[r2SCAN] low-density amorphous InGaZnO4 (5.24 g/cm³), In atom (bonded to 5 O at 2.07 to 2.29 Å), defect-free, quenched sample 5 (remark: such values missed their lab check, which had only other elements; a learned potential made the glass): quadrupole coupling constant C_Q of ¹¹⁵In = -174 MHz, asymmetry ηQ of the quadrupole coupling tensor = 0.41